Simulation summary

* an extra In atom in fluorosilicate glass (SiOF) with 7% F, charge +1, mean over cells: DD-PBE0 on r2SCAN geometries (remark: not checked against measurements; the glass is a bond-switching model) barrier to migrate 10 Å from its lowest site 1.21 eV
* Li interstitial in a-WO3, q = +1, cell-to-cell mean: DD-PBE0 on r2SCAN geometries (remark: not checked against measurements; a learned potential made the glass) barrier to migrate 10 Å from its lowest site 0.97 eV